Simulation summary

Compound  Symmetry  Functional  Computed smallest direct bandgap minus fundamental bandgap of an isolated layer [eV]  Ionisation energy of a free-standing layer [eV]  Work function difference ΔΦ between the two faces of a free-standing layer [eV]  Computed band gap shift of the free-standing single layer relative to the bulk [eV]  Areal magnetization of an isolated monolayer [μB per nm²]
CrSiS3  C2/m, No. 12  r2SCAN+rVV10  0.11  6.33  0.00  0.27  0
SbAsO4  P2_1/m, No. 11  r2SCAN+rVV10  0.02  6.99  0.00  0.53  0